Calculations on a B atom (bonded to 3 F, and to O of the surface) of intact adsorbed BF3 on (0001) face of ruthenium with 25% of its hcp hollows filled by oxygen in a 2×2 superstructure (0.99 nm⁻² coverage) with PBEsol ΔSCF on r²SCAN+rVV10 geometries (remark: not checked against measurements) yield a boron 1s core-electron binding energy shift (ΔCEBE) from B bonded to 3 F in gaseous BF3, after addition of the work function of the surface without adsorbate of -4.31 eV. With ωB97M-V//PBE0-D3(BJ), we obtain for the gas-phase reaction BiMe2(SMe) → BiMe2 + SMe (remark: not checked against measurements) a ΔH_diss(298 K) of the bond of 220.1 kJ mol⁻¹, a Gibbs free energy of reaction at 298 K and 1 bar of 172 kJ mol⁻¹, a Gibbs free energy of reaction at 500 K and 1 bar of 138 kJ mol⁻¹ and a Gibbs free energy of reaction at 700 K and 1 bar of 104 kJ mol⁻¹. With PBE0-D3(BJ)/SMD//B3LYP-D4, we obtain for the wet chemical oxidation of the Si-Si bond of SiH2(SiH3)-SiH3 (Si cluster model) with aqueous HOCl (3 additional explicit water molecules, 1 M etchant, single-step oxidation) (remark: this method missed its lab check) a Gibbs energy of activation at 25 °C taken as the largest increase from the reactants or any preceding minimum of 96.9 kJ mol⁻¹ and a log10 k (Eyring, per bond, k in s⁻¹, 25 °C, 1 M etchant) of -4.2. Calculations on the reaction 1/2 Cl2(g) → Cl(surface) on initially bare GaAs(110), after adsorbing 4.4 Cl per nm² (1.35 nm² cell) with r²SCAN+rVV10 (remark: this method missed its lab check on metals; a rebuilt layer, which a real surface needn't reach) yield a mean energy of reaction for building up this coverage from zero of -1.93 eV and an incremental reaction energy, averaged from 3.0 per nm² up to this coverage of -2.14 eV. With transition-state theory on optB88-vdW//r²SCAN+rVV10 (no better than guessing on published processes), we obtain for the initial uptake of tricarbonyl(trimethylenemethane)ruthenium after the inhibitor 3-hexyne (100 Pa; a full layer wherever it stays) on bare TiN(100) vs. a-SiO2, σ(OH) = 4.1 nm⁻² (precursor pressure of 10 Pa) (remark: r2SCAN+rVV10 missed its lab check on sticking probabilities; first steps on ideal surfaces, not a film's selectivity; one patch of a glass that a learned potential made; the limits are for a further step that takes 1 s or no time; the reference surface relaxed to a lower form; the slab has a lower form; this approach missed its lab check on selectivity; uptake on TiN(100) is rough) a lower limit of log10 of the uptake rate on TiN(100) over that on SiO2 at 150 °C of -17.6, a lower limit of log10 of the uptake rate on TiN(100) over that on SiO2 at 250 °C of -16.7, a lower limit of log10 of the uptake rate on TiN(100) over that on SiO2 at 350 °C of -15.9, an upper estimate of the log10 relative uptake rate, TiN (100) versus SiO2, at 150 °C of -14.9, an upper estimate of the log10 relative uptake rate, TiN (100) versus SiO2, at 250 °C of -10.1 and an upper estimate of the log10 relative uptake rate, TiN (100) versus SiO2, at 350 °C of -6.6. Calculations on La substituting for Ga at the 180° domain wall on (21-30) in wurtzite GaN (IDB* structure, kink-kink separation 2.5 cells, kink-mediated wall motion using the existing kinks, defect charge state q = 0, areal density 1/(87 Å²) on the wall) with LDA on r²SCAN+rVV10 geometries (remark: not checked against measurements) yield a defect–domain-wall binding energy (positive = attractive) of 0.205 eV and an absolute difference in defect energy between the two domains of 0.000 eV. Calculations on an O atom (bonded to 4 In; 3.42 Å from the defect) at an O vacancy (charge +2; the missing O was bonded to 3 In and 1 Zn; nearest metals In at 2.4 Å, In at 2.6 Å, Zn at 2.6 Å, In at 2.7 Å and In at 3.3 Å) in a-In–Ga–Zn–O with cation ratio In:Ga:Zn = 4:1:1 with HSE06 on r²SCAN geometries (remark: such values missed their lab check; a learned potential made the glass) yield a ¹⁷O C_Q of 1.79 MHz. Calculations on a Si dangling bond (backed by two Si and one O) with added OH near the interface of Al2O3 on Si(001) (d = 0.6 Å into Si, interface 2: lower Si(001)/Al2O3) with HSE (remark: one site in one model; the site was built around H, so may be tight; a lower structure may be missing; the passivant also bonds to other atoms; not checked against measurements) yield a dissociation energy into the defect plus a free OH radical (positive if bound), charge 0 conserved of 5.10 eV, a binding energy (positive if bound) relative to a free OH radical (Fermi level at the VBM of Si) of 4.80 eV, a binding energy (positive if bound) relative to a free OH radical (Fermi level at mid-gap of Si) of 5.05 eV and a binding energy (positive if bound) relative to a free OH radical (Fermi level at the CBM of Si) of 4.48 eV. Calculations on the hcp Ru(0001) / 1 atomic plane of bcc Mo(110) / hcp Ru(0001) junction (films in order from the bottom, supercell of 15/14/15 surface cells, strained ≤ 1.8% to match, close-packed rows of each film at 11° then 11° to those of the film below) with PBEsol + Landauer transport (remark: the same calculation in r2SCAN missed its lab check on sharp joins of pure metals; an idealized interface; a layer is distorted or partly rebuilt) yield a resistance–area product (RA) of 0.458 fΩ m², a ⟨R⟩, average electron reflection probability of 43.2 % and a Landauer conductance divided by cross-sectional area of 0.9419 ×10¹⁵ S/m². Calculations on the reaction CH3N(CH)CH2* → CH3N(CH)CH* + H* on Ni(111) with RPBE//rev-vdW-DF2 (remark: not checked against measurements) yield a reaction energy at infinite separation of the adsorbed species of -0.07 eV. With r²SCAN-D4//ωB97X-D3(BJ), we obtain for electron-impact ion-pair formation from gas-phase Mo(CO)2(NO) producing Mo(CO)(NO)⁻ and CO⁺ (remark: not checked against measurements) a reaction threshold energy from thermochemistry at 0 K of 14.50 eV. With r²SCAN-D4//ωB97X-D3(BJ), we obtain for gaseous TiCl3(OMe) (name: trichloro(methoxo)titanium) (remark: not checked against measurements) an ionization energy without geometry relaxation of 10.51 eV, an ionization energy (adiabatic) of 10.50 eV, a vertical EA of 1.06 eV, an adiabatic electron affinity Eea of 1.81 eV and a vertical detachment energy (VDE) of the anion of 2.27 eV. Calculations on the point defect Mn_{Ga} in monoclinic InGaZnO4 (P2/m, No. 10) (cation-ordered structure, total magnetic moment 2 μB for q = +2 and 3 μB for q = +1) with HISS (remark: from an extrapolated curve; such values missed their lab check) yield an E(q = +2, Req of q = +1) − E(q = +2, Req of q = +2) of 1.18 eV and a Huang–Rhys factor for lattice relaxation after the charge-state change +1 → +2, evaluated in charge state +2 of 27. Calculations on the HCl* + O* → OH* + Cl* step on the Si-terminated (10-12) facet of NbSi2 with r²SCAN+rVV10//rev-vdW-DF2 (remark: the same calculation in rev-vdW-DF2 missed its lab check; the surface itself rearranges) yield an energy barrier measured from the isolated adsorbed reactants of 0.14 eV. With r²SCAN ΔSCF on r²SCAN+rVV10 geometries, we obtain for an O atom (in ClMoO2; bonded to Mo, and to Ti of the surface; one of 2 alike) of the adsorbed product of the step MoO2Cl2 → MoO2Cl* + Cl* on clean (100) surface of TiN (0.86 nm⁻² coverage) (remark: its lab check passed, but had no case like this; the product may have lower forms) an O 1s binding energy (referenced to the Fermi level, calibrated to one measured line) of 530.02 eV. Calculations on the dissociation of adsorbed CH3C(O)CHC(CH2)O into adsorbed CH3CCHC(CH2)O and O on the Ni/Si-terminated NiSi(111) surface with harmonic transition-state theory on r²SCAN+rVV10//rev-vdW-DF2 (remark: the same calculation in rev-vdW-DF2 missed its lab check on barriers; the barrier may be far too high, as the path may not begin at the reactant's lowest pose) yield a 200 °C forward rate constant, log10(k/s⁻¹) of 5.2, a 300 °C forward rate constant, log10(k/s⁻¹) of 6.6, a 400 °C forward rate constant, log10(k/s⁻¹) of 7.6 and a log10(k_rev/s⁻¹) at 300 °C, per site at unit coverages of -0.6. With transition-state theory on rev-vdW-DF2//r²SCAN+rVV10, we obtain for the reaction O-[C3H7Cl2Si]* + Hf(NMe2)4 → O-Hf(NMe2)3* + [C3H7Cl2Si]NMe2* (Hf(NMe2)4 = tetrakis(dimethylamido)hafnium) at a full inhibitor layer of trichloro(propyl)silane (bound by Si(nPr)Cl3 + H* → SiC3H7Cl2* + HCl; 2.5 per nm²) on OH-terminated amorphous HfO2 (6.7 OH nm⁻²) (supercell area 1.19 nm², p_gas = 10 Pa) (remark: not checked against measurements; one patch of a glass that a learned potential made; with estimated vibrations) a log10[k(250 °C)/s⁻¹] for the adsorbed precursor state reacting of -17.4. Calculations on a Zn atom (neighbours O at 1.90, 1.97, 2.03 and 2.07 Å; nearest metal In at 3.02 Å) in a-In–Ga–Zn–O with cation ratio In:Ga:Zn = 2:1:2 (defect-free, melt-quenched sample 4) with r²SCAN (remark: not checked against measurements; a learned potential made the glass) yield a Zn 1s binding energy shift without final-state effects, relative to the Zn average in the defect-free film of 0.01 eV. Calculations on the gas-phase reaction SiCl3(hfac) → SiCl3 + hfac (hfac: hexafluoroacetylacetonato) with a collision-limit estimate on r²SCAN-D4//PBE0-D3(BJ) (remark: not checked against measurements) yield an upper bound on log10(k∞/s⁻¹) at 200 °C of -21.3, an upper bound on log10(k∞/s⁻¹) at 300 °C of -13.9 and an upper bound on log10(k∞/s⁻¹) at 400 °C of -8.7. Calculations on the B20 CoSi(001) / 7.8 N atoms per nm² / B20 CoSi(001) junction (listed from the bottom up, close-packed rows parallel) with GGA-PBEsol (remark: the same calculation in r2SCAN missed its lab check; an idealized interface; the parted faces rebuild; a lower structure may exist) yield a W_sep,min of 2.60 J/m². With r²SCAN, we obtain for the point defect H_{i} in tetragonal ZrSiO4 (I41/amd, No. 141) (in the q = -1 charge state) (remark: such values missed their lab check; the frozen core may make Si's shifts 10 to 20% too large) an initial-state Si 2p core-level binding-energy shift relative to the perfect crystal, averaged over 2 atoms 1.6 Å from the defect center of -0.31 eV. Calculations on the reaction Mo(CO)6 → MoC6O6(NH2)* (in which the surface's Si-N bond parts, with what it took from the surface in brackets) at a full inhibitor layer of CF3COOH (bound by CF3COOH + NH2* → C2O2F3* + NH3; 3.4 per nm²), less one molecule per cell, on a-Si3N4 with 4.3 NH2/nm² and 4.3 NH/nm² (slab cell with a surface area of 1.16 nm²) with optB88-vdW//r²SCAN+rVV10 (remark: not checked against measurements; its edge-sharing tetrahedra may be unusually reactive; one patch of a glass that a learned potential made; the slab has a lower form) yield a transition-state level, with the zero of energy at the separated reactants of 1.41 eV, an energy barrier with respect to the adsorbed state of 2.26 eV, a change in transition-state energy on inhibition, inhibited minus uninhibited, most favourable site on each surface of 0.51 eV and a ΔE, separated reactants → adsorbed products of -0.34 eV. Calculations on AlMe3 adsorbed on Co(0001), with a full layer of H in fcc hollows (coverage 1.19 per nm², intact) with r²SCAN+rVV10 yield a substrate deformation energy E_def,sub of 0.02 eV, an adsorbate strain energy (distortion/interaction analysis) of 0.06 eV, an interaction energy between the deformed adsorbate and the deformed surface of -0.67 eV and a ΔEc,nl on adsorption (nonlocal dispersion term) of -0.40 eV. Calculations on a single Mo adatom on 1 ML pseudomorphic Cu/Ir(111) with r²SCAN+rVV10 (remark: the added element's arrangement is assumed) yield a distance to the closest Cu atom at the transition state for the easiest surface hop of 2.44 Å, a zTS − z_top(clean) for the lowest-barrier hop of 1.37 Å, a q_Bader at the saddle point of the easiest hop of 0.46 e and an adatom local spin magnetic moment, magnitude, by Hirshfeld analysis at the saddle of the minimum-barrier hop of 3.48 μB.